First-principles data

r2SCAN meta-GGA run on In2GaAl2Sb5 (space group Imm2) finished: density = 5.069 g/cm³, mean distance to the nearest neighbour = 2.710 Å, lattice constant a = 4.464 Å, lattice constant b = 4.468 Å, lattice constant c = 31.60 Å, mean distance from the Sb site to its 4 nearest neighbours = 2.737 Å